DFT results

B2GP-PLYP-D3(BJ)//ωB97X-D3(BJ) predicts that the gas-phase dissociative electron attachment e⁻ + WO2(NEtMe)2 → WO2(NEtMe)⁻ + NEtMe (remark: not checked against measurements) has a thermodynamic threshold energy at 0 K of 2.33 eV.
ωB97M-V//ωB97X-D3(BJ) predicts that the electron-attachment-induced fragmentation of vapor-phase BOCl$_{2}$ into BCl$_{2}$⁻ and neutral O (remark: not checked against measurements) has a thermodynamic threshold energy at 0 K of 4.49 eV.
PBE0-D3(BJ)//ωB97X-D3(BJ) gives the gas-phase dissociative ionization e⁻ + Cr(OH)2 → Cr(OH) + OH⁺ + 2 e⁻ (remark: not checked against measurements) a thermodynamic threshold energy at 0 K of 16.93 eV.
r2SCAN-D4//ωB97X-D3(BJ) predicts that the gas-phase dissociative ionization e⁻ + CpH → C5H5 (SMILES [C]1=CCC=C1) + H⁺ + 2 e⁻ (parent molecule: cyclopentadiene) has a thermodynamic threshold energy at 0 K of 18.31 eV.